Simulation summary

Compound	Symmetry	Functional	Extinction coefficient k of the film at 365 nm	Refractive index n of the film at 365 nm
Co4Ga3Ti	R-3m	r2SCAN, with independent particles	2.74	2.92
N2SbTh2	I4/mmm	r2SCAN, with independent particles	1.20	3.63
Heusler Co2GeZn	-	r2SCAN, with independent particles	1.53	2.31
Bi3Cu2Sb3O14	R-3m	r2SCAN, with independent particles	0.32	2.71
Heusler InPd2Sc	Fm-3m	r2SCAN, with independent particles	2.15	2.93
MgPt2	Fd-3m	r2SCAN, with independent particles	2.58	1.54
Sc5Se3	Pnma	r2SCAN, with independent particles	1.66	1.76
LiSb2Sr	Pnma	r2SCAN+rVV10, with independent particles	1.99	2.72
Cr3Mn3O8	C2/m	r2SCAN+U with the gap of HSE06, with independent particles	0.08	2.28
Ti3Pd4	R-3	r2SCAN, with independent particles	2.66	3.43
Au3LaSi2	C2/m	r2SCAN, with independent particles	2.37	2.36
HgK2SnTe4	I-42m	r2SCAN+rVV10 with the gap of HSE06, with independent particles	1.39	2.74